According to DFT (r2SCAN), cleavage through a sheet of In on Ir sites in the (111) plane of Ir (Fm-3m) (3.91 In per nm² or 1 per 4 primitive cells of the plane, neutral cell, cut between atomic planes 2.22 Å apart, with In on the relaxed surface after cleaving) has a net Bader charge of indium of 0.81 e, a d$_{min}$(In-Ir) of 2.807 angstrom and an In height above the topmost host atom of 0.70 angstrom.
At the DFT (r2SCAN) level, an excess In atom in non-crystalline Ta$_3$N$_5$ (charge state +3, averaged over the lowest-energy site in each cell) (remark: a learned potential made the glass) shows an In Bader charge of 1.69 e and a total spin moment M$_{tot}$ of 0.0 μB.
At the r2SCAN on r2SCAN+rVV10 geometries level, a surface In atom (bonded to 3 P, and to F of the adsorbate; 0.4 Å below the adsorbate-free surface's top heavy atom; one of 2 alike) beside reacted SF6 (split into F3S (with no bond to the surface), 2 × F (on In) and F (on P)) on bare InP(110) (coverage 0.68 per nm²) (remark: other products may be lower) shows a net Bader charge of the indium atom in the ground state of 1.10 e and a QTAIM charge of In in the presence of the core hole, including the hole's charge of 1.29 e.
At the r2SCAN on r2SCAN+rVV10 geometries level, a surface In atom (bonded to 5 O, and to Cl of the adsorbate; 0.9 Å below the adsorbate-free surface's top heavy atom; one of 2 alike) beside reacted BCl3 (split into BCl2 (on O) and Cl (on In)) on bare bixbyite In2O3(111) (coverage 0.56 per nm²) (remark: other products may be lower) shows a net Bader charge of the indium atom in the ground state of 1.91 e and a QTAIM charge of In in the presence of the core hole, including the hole's charge of 2.33 e.
At the DFT (r2SCAN) level, an excess In atom in non-crystalline Ta$_{50}$C$_{25}$N$_{25}$ (initially placed in the largest voids and relaxed, averaged over sites) (remark: a learned potential made the glass) shows a net atomic charge of In at its resting site from Bader analysis of 0.27 e, a Bader volume of In at its equilibrium site of 17.2 Å^3, a μ(In) at the equilibrium site of 0 μB and a relaxed NN distance around In of 2.22 angstrom.
At the DFT (r2SCAN) level, indium interstitial migration in tantalum mononitride (No. 189) shows a net atomic charge of In from Bader analysis, lowest-energy state of -0.58 e, a magnetic moment of In in the lowest-energy state of 0.01 μB, a relaxation volume in the lowest-energy state of 26.2 Å^3, a nearest indium-tantalum separation in the lowest-energy state of 2.41 angstrom and a nearest indium-nitrogen separation in the lowest-energy state of 2.80 angstrom.
At the DFT (r2SCAN) level, an excess In atom in non-crystalline Ru$_{37}$Ta$_{37}$N$_{26}$ (initially placed in the largest voids and relaxed, averaged over sites) (remark: a learned potential made the glass) shows a Bader charge of In at the transition state of the easiest hop of 0.15 e, an atomic volume of In from Bader analysis, saddle point of the easiest hop of 18.7 Å^3, a local magnetic moment of In at the transition state of the lowest-barrier jump of 0 μB and a NN distance of In (saddle point, lowest-barrier hop) of 2.46 angstrom.
At the DFT (r2SCAN) level, indium interstitial migration in Nb$_4$N$_3$ (No. 139) shows a net atomic charge of In from Bader analysis, lowest-energy state of -0.51 e, a magnetic moment of In in the lowest-energy state of 0 μB, a relaxation volume in the lowest-energy state of 20.4 Å^3, a nearest indium-niobium separation in the lowest-energy state of 2.49 angstrom and a nearest indium-nitrogen separation in the lowest-energy state of 3.04 angstrom.
According to r2SCAN+rVV10, one In atom on free-standing monolayer h-BN with a single B vacancy, at 6% biaxial tension (where it lands) has an In Bader charge of 1.61 e, a Hirshfeld magnetic moment of In of 0.00 μB, a total spin moment M$_{tot}$ of 0.0 μB and a shortest In–N interatomic distance of 1.95 angstrom.
According to DFT (r2SCAN), Pd$_{Ga}$ in CuAu-I ordered InGaAs$_2$ (No. 115) (In and Ga in alternate (001) planes (the real alloy is mostly random), charge +1, atom: In with 4 As at 2.63 to 2.67 Å, 4.0 Å from the defect) has a net Bader charge on In in the ground state of 0.69 e and a change in In Bader charge relative to the perfect crystal of -0.02 e.